{"formula": "monoclinic Hg3 Se4 Te2 Zn3", "sg": "Cm", "case": "-1.6% biaxial strain in the (100) plane", "xc": "Stillinger-Weber (force field)", "strain energy per atom [meV atom⁻¹]": 3.849, "⟨σ_∥⟩ (tension positive) [GPa]": -1.441}
{"formula": "hexagonal Ag1 C2 Ge1 Mo4", "sg": "P-6m2", "xc": "DFT (r2SCAN)", "elastic tensor component C33 [GPa]": 289.8, "elastic tensor component C44 [GPa]": 69.88, "Poisson's ratio from the Hill-averaged bulk and shear moduli": 0.327, "v_L (polycrystal) [km/s]": 5.858, "v_t (polycrystal) [km/s]": 2.971, "elastic Debye temperature θ_D [K]": 414.6}